Calculated properties

HSE run on 4H-SiC (#186), complex of a Be-on-Si substitution and a Be-on-Si substitution, 4H polytype, charge -1, spin 1/2, on the hexagonal site of Si and the hexagonal site of Si, about C1 symmetry, nucleus: Si with 4 C at 1.84 to 1.93 Å, 1.87 Å from the atom with the most spin finished: Voronoi atomic spin population ρ = 0.004 electrons, net s-electron spin within the atom's projector augmented-wave sphere = -0.003 electrons, site-projected net spin of p character (PAW sphere) = -0.005 electrons, d-orbital spin population in the atom's PAW sphere = 0.009 electrons